DFT results

formula; symmetry; case; measured; theory; remark; result
bromoform (CHBr₃); P6₃; at 2 gigapascals; -; HSE06+D3; -; computed direct band gap 5.022 eV
rhombohedral Mg4 S5 Zn1; R3m; under uniaxial strain of +1.5% in the [112̄0] direction; -; evGW0@r²SCAN; -; computed direct band gap 4.611 eV
orthorhombic Ba1 Ca1 Cd1 Sb2; Cmc2₁; under uniaxial strain of +2% in the [100] direction; -; HSE06; -; "computed direct band gap 0.903 eV; E_strain 2.576 meV/atom; stress along the uniaxial loading direction (positive for tension) 1.297 GPa"
tetragonal Al1 Ga1 Se2; I4/mcm; ε_biax = +1% in the (001) plane; -; rSCAN; -; computed direct band gap 0.415 eV
chalcopyrite ZnSiAs₂; -; -; smallest direct gap 2.13 eV (chalcopyrite, 300 K, A transition, pseudodirect material); HSEsol; -; computed direct band gap 1.728 eV
orthorhombic Ge1 Pb2 S1 Sn2 Te4; Imm2; ε_biax = -0.5% in the (001) plane; -; LDA; -; computed direct band gap 0.739 eV
cubic O8 Pb6 Sn1; Fm3̄m; -; -; N12; doubtful: the gap is so narrow that the bands may be crossed or inverted; computed direct band gap 0.058 eV
Ti3Pt3Ge2Si; Imm2; -; -; PBEsol; -; computed direct band gap 1.060 eV
triclinic C₁₆H₂₂Br₆F₂As₂Sn; P1̄; -; -; rVV10; -; computed direct band gap 1.567 eV
monoclinic Ba1 Sr1 Te4 Tl4; P2/m; -; -; r²SCAN+rVV10; -; computed direct band gap 1.724 eV
tetragonal Al1 Co2 Fe2 Ga1 Ti2; P4̄m2; with the lattice vectors of Ti₂Fe₂Ir₂AlGa; -; HSE06; -; computed direct band gap 1.201 eV
monoclinic Ge1 N8 Si4 Sn1; Pm; under uniaxial strain of +1% in the [100] direction; -; optB88-vdW; -; computed direct band gap 3.091 eV